CuPt-ordered InGaAs2 (R3m), +1.2% biaxial strain in the (0001) plane
functional: PET-OMat-S (machine-learned potential)
lowest optical phonon at the zone centre (negative if imaginary): 42.74 cm⁻¹

AlF3 (Pm-3m), -3% biaxial strain in the (001) plane, other dimensions held
functional: vdW-DF-cx
mean electron effective mass: 0.58 electron masses

ordered Ga0.5Al0.5N (P3m1), biaxially strained by +1% in the (0001) plane
functional: HSE06@PBE
calculated smallest direct gap: 4.120 eV

TaSTe (F-43m)
functional: DFT (PBE)
lowest optical phonon at the zone centre (negative if imaginary): 68.73 cm⁻¹

neodymium monoselenide (Fm-3m), fixed NdTe cell
functional: DFT (PBE)
bulk modulus: 29 GPa

LiBiZr2Se6 (Pmm2), under 0.5 GPa pressure
functional: DFT (LDA)
remark: doubtful: the gap is so narrow that the bands may be inverted
hole mass (harmonic mean over directions): 0.595 m_e

Ge2PBr, two-dimensional crystal, +2% in-plane biaxial strain
functional: DFT (PBEsol)
remark: without LO-TO splitting
highest zone-center phonon frequency: 371 cm⁻¹

WMo2C3 (P-6m2), ε_[1-100] = -2%, uniaxial
functional: PET-MAD-S 1.6 (machine-learned potential)
volume: 10.3 Å³ per atom

spinel ZnIn2O4 (Fd-3m)
functional: WC
volume: 12.9 Å³ per atom

Na2LiSbO4 (P-6m2), biaxially strained by -0.5% in the (0001) plane
functional: DFT (PBEsol)
lattice constant a: 3.584 Å
lattice constant c: 9.272 Å
density: 3.843 g/cm³
mean distance to the nearest neighbour: 2.062 Å
shortest distance from Sb to its first shell of neighbours: 1.870 Å
longest distance from Sb to its first shell of neighbours: 2.069 Å

CsCl-type thallium monoiodide
functional: PBE0
calculated band gap: 2.51 eV
observed: TlI (Cmcm): band gap 2.8 eV

LaY3N4 (Cmmm), biaxially strained by -2% in the (001) plane
functional: PET-OMAD-S (machine-learned potential)
volume: 14.9 Å³ per atom